DFT results

| formula | space group | method | calculated E_g [eV] |
|---|---|---|---|
| trigonal Al2S2Se | #164 | PBE+D3(BJ) | 0.47 |